formula; space group; method; remark; result
monoclinic Li₃SmAt₆; C2/m, monoclinic; HSE06; 4f levels left out; theoretical minimum direct energy gap 3.48 eV
Ca9Sn3O2; P-3m1; HSE06; -; theoretical band gap 0.53 eV